| Formula | Symmetry | Case | Theory | Remark | Result |
|---|---|---|---|---|---|
| Co | P63/mmc | free-standing 0.79 nm thick (0001) film, 4 atomic layers, with 9.6 N atoms/nm² adsorbed in an ordered layer on the top face | RPBE on rescaled PBEsol geometries | a lower magnetic state may have been missed | N(EF) per atom of the conductor 1.04 states/(eV atom) |
| SiH(CH₃)₃ on Si-precovered Ir(111) (7.8 Si/nm²) | - | surface cell area 1.03 nm² | optB88-vdW//rev-vdW-DF2 | the same calculation in rev-vdW-DF2 missed its lab check on clean surfaces | adsorption energy E_ads (negative = bound) -0.50 eV |